Calculated properties

## BaCaMg$_{4}$Sb$_{4}$ (barium calcium magnesium antimonide) (space group Cmme), 2:2 superlattice
r2SCAN meta-GGA results
mean distance from Ca to its 8 nearest neighbours: 3.664 Å